DFT results

Calculations on an Al(100) substrate with a pseudomorphic Ti coating (2 atomic layers) with r2SCAN+rVV10 yield a vacuum level relative to the Fermi level of 4.06 eV, a d_min(first layer–Al_sub) of 2.88 angstrom, a magnitude of the Hirshfeld spin moment per top-layer atom of 1.28 Bohr magnetons and a d-band center of the topmost atomic layer (E_F = 0) of 1.23 eV.